{"formula": "A15 Mo3Ge", "xc": "HSE06", "density of electronic states g(E) within roughly 0.4 eV on either side of the Fermi level [states/eV per atom]": 0.402}